First-principles data

Mo1 S4 Ti1 (Cm, no. 8), 2D sheet, 1 layer
functional: PBE+D3(BJ)
DOS within ~0.2 eV of E<sub>F</sub>: 0.547 states/eV per atom

C3 Nb2 Ta2 (11-20) surface (R3m, no. 160), 4.7 Å film
functional: PBE
DOS within ~0.2 eV of E<sub>F</sub>: 0.603 states/eV per atom

O4 Ru1 W1 (1 0 0) surface (Cmmm, no. 65), 13.5 Å film
functional: PBEsol
DOS within ~0.2 eV of E<sub>F</sub>: 0.565 states/eV per atom

hexagonal close-packed technetium (0001) surface, 4.4 Å film
functional: revPBE
DOS within ~0.2 eV of E<sub>F</sub>: 1.109 states/eV per atom

B19 TiAu martensite (1 1 0) surface, 3.6 Å film
functional: PBEsol
DOS within ~0.2 eV of E<sub>F</sub>: 1.096 states/eV per atom
spin polarisation of the electronic states near the Fermi level: 35.16 %
maximum local spin moment: 1.113 Bohr magnetons

SrZn2Ag (P4/mmm), (110) surface, 7.3 Å film
functional: PBE+D3
DOS within ~0.2 eV of E<sub>F</sub>: 0.571 states/eV per atom

hcp elemental lead (0001) surface, 8.7 Å film
functional: PW91
DOS within ~0.2 eV of E<sub>F</sub>: 0.858 states/eV per atom

Se1 Te1 Ti1 (P3m1, no. 156), 2D sheet, 3 layers
functional: LDA
DOS within ~0.2 eV of E<sub>F</sub>: 0.436 states/eV per atom

B20 PtAl (0 0 1) surface (P2<sub>1</sub>3, no. 198), 7.4 Å film
functional: PBEsol
DOS within ~0.2 eV of E<sub>F</sub>: 0.339 states/eV per atom

TiNbO4 (Cmmm), (010) surface, 6.8 Å film
functional: PBEsol
DOS within ~0.2 eV of E<sub>F</sub>: 0.681 states/eV per atom

NbSe2 (P63/mmc), sheet, 1 layer
functional: r2SCAN
DOS within ~0.2 eV of E<sub>F</sub>: 0.670 states/eV per atom

Hf5C2N3 (I4/mmm)
functional: PBE
DOS within ~0.2 eV of E<sub>F</sub>: 0.230 states/eV per atom

CdCrSe2 (R3m), (11-20) surface, 8.3 Å film
functional: PBEsol
DOS within ~0.2 eV of E<sub>F</sub>: 0.240 states/eV per atom
spin polarisation of the electronic states near the Fermi level: 99.15 %
maximum local spin moment: 3.604 Bohr magnetons

FeB-type hafnium monosilicide (1 0 0) surface, 10.2 Å film
functional: r2SCAN
DOS within ~0.2 eV of E<sub>F</sub>: 0.481 states/eV per atom

Cu1 Zn3 (P6<sub>3</sub>/mmc, no. 194)
functional: PBE
DOS within ~0.2 eV of E<sub>F</sub>: 0.216 states/eV per atom

ordered W<sub>0.5</sub>Mo<sub>0.5</sub>Si<sub>2</sub>, (100) slab, about 8 Å thick ({001} on the underlying tetragonal axes), with Ge for the outermost Si
functional: WC
DOS within ~0.2 eV of E<sub>F</sub>: 0.589 states/eV per atom

Mo1 Re1 S4 (Pm, no. 6)
functional: PBE+D3(BJ)
DOS within ~0.2 eV of E<sub>F</sub>: 0.463 states/eV per atom
shear modulus (VRH average): 38.93 GPa
isotropic Young's modulus in the Voigt–Reuss–Hill (VRH) scheme: 94.91 GPa

elemental cadmium (Cd) (I4/mmm, no. 139), (0 0 1) surface, 4.3 Å film
functional: WC
remark: doubtful
DOS within ~0.2 eV of E<sub>F</sub>: 0.559 states/eV per atom

Rh2 Ti1 W1 (1 1 0) surface (P4/mmm, no. 123), 3.9 Å film
functional: PBE
remark: doubtful
DOS within ~0.2 eV of E<sub>F</sub>: 0.606 states/eV per atom

nickel trialuminide (NiAl<sub>3</sub>) (R-3m, no. 166), (11-20) surface, 5.7 Å film
functional: r2SCAN+rVV10
DOS within ~0.2 eV of E<sub>F</sub>: 0.520 states/eV per atom

Cu, (0001) film, about 13 Å thick, with Ir for the outermost Cu
functional: LDA
DOS within ~0.2 eV of E<sub>F</sub>: 0.777 states/eV per atom

dhcp Co (P63/mmc), (10-10) surface, 8.6 Å film
functional: RPBE
DOS within ~0.2 eV of E<sub>F</sub>: 0.984 states/eV per atom
spin polarisation of the electronic states near the Fermi level: -71.60 %
maximum local spin moment: 1.856 Bohr magnetons

fcc iridium (0 0 1) surface, 17.3 Å film
functional: PBE+rVV10L
DOS within ~0.2 eV of E<sub>F</sub>: 0.949 states/eV per atom

Co1 Mn1 P1 (0 1 0) surface (Pnma, no. 62), 5.1 Å film
functional: PBEsol
DOS within ~0.2 eV of E<sub>F</sub>: 0.656 states/eV per atom
spin polarisation of the electronic states near the Fermi level: -9.95 %
maximum local spin moment: 3.113 Bohr magnetons

bcc molybdenum
functional: PBEsol
DOS within ~0.2 eV of E<sub>F</sub>: 0.629 states/eV per atom
⟨v<sub>F</sub>⟩: 7.762 10⁵ m/s

Nb1 W2 (1 0 0) surface (Fmmm, no. 69), 4.8 Å film
functional: vdW-DF-cx
DOS within ~0.2 eV of E<sub>F</sub>: 1.399 states/eV per atom

Mo1 W2, (001) slab, about 14 Å thick, with Ta for the outermost W
functional: PBEsol
DOS within ~0.2 eV of E<sub>F</sub>: 0.925 states/eV per atom

alpha-tungsten silicide (0 0 1) surface, 7.8 Å film
functional: PBE
DOS within ~0.2 eV of E<sub>F</sub>: 0.599 states/eV per atom

hcp metallic silver (0001) surface (P6<sub>3</sub>/mmc, no. 194), 9.4 Å film
functional: RPBE
DOS within ~0.2 eV of E<sub>F</sub>: 0.291 states/eV per atom

B1 Co1 Ni1 (0 1 0) surface (Ima2, no. 46), 7.4 Å film
functional: PBE
DOS within ~0.2 eV of E<sub>F</sub>: 0.961 states/eV per atom
spin polarisation of the electronic states near the Fermi level: -32.25 %
maximum local spin moment: 1.391 Bohr magnetons

Ag1 Au4 (10-11) surface (R-3m, no. 166), 10.1 Å film
functional: PBE
DOS within ~0.2 eV of E<sub>F</sub>: 0.281 states/eV per atom

Al5 Co2 Rh3 (C2/m, no. 12)
functional: r2SCAN
DOS within ~0.2 eV of E<sub>F</sub>: 0.323 states/eV per atom